wurtzite AlN (space group P6₃mc), Be_{Al}–Hᵢ center, charge 0, C3v symmetry, local vibrational mode: the only one, mainly a stretch of N-H | RPBE at r²SCAN's lattice | wave number within the harmonic approximation: 3458 cm-1